First-principles data

At the GFN1-xTB (tight binding) level, Al12As9Sb2P (Pm) shows a ΔH_mix relative to Al4As3Sb (Pmm2) and Al4As3P (Pmm2) of -5.255 meV per atom.